Computed values

GGA-PBEsol run on costibite CoSbS(0 1 0), 9.7 Å film finished: calculated band gap = 0.00 eV; vs experiment: bulk CoSbS (phase not stated): band gap 0.69 eV (from high-temperature resistivity, resistivity Arrhenius fit)
GGA-PBEsol run on Al1 Ba1 Si1(11-20) (P-6m2), 6.4 Å film finished: work function = 3.26 eV
PBE+D4 run on ordered InTe₀.₅Se₀.₅, P_Te in a sheet, 25% P finished: net spin moment of the cell = 1 μB, largest spin moment on one atom = 0.189 μB
GGA-PBEsol run on Al7 Mo1 (Pm-3), neutral Hᵢ, 32-atom cell, from the pure elements finished: defect formation energy = -0.07 eV
MACE-MPA-0 (machine-learned potential) run on Ga5 In1 N6 (P3m1), C_N (site 1 of 6), 1 in 18 finished: substitution energy = 2.63 eV
GGA-PBEsol run on Li (Fm-3m) finished: density of states within about 0.4 eV of the Fermi level = 0.509 states/eV per atom, shear modulus (Hill average) = 5.75 GPa, Young's modulus (Hill average) = 15.14 GPa, elastic constant C11 = 16.31 GPa, elastic constant C12 = 12.41 GPa, elastic constant C44 = 11.40 GPa; vs experiment: Li (phase not stated): shear modulus 4.2 GPa (83 K, low reliability), Young's modulus 11.47 GPa (83 K)
MACE-MPA-0+D3(BJ) (machine-learned potential) run on ordered GaSe₀.₂₅S₀.₇₅ (P1), Hg_Ga (site 2 of 4), 1 in 16 finished: substitution energy = 1.36 eV
r2SCAN+rVV10 run on O4 Rh1 Ru1(0 0 1) (P2₁/c), 10.3 Å film finished: work function = 5.61 eV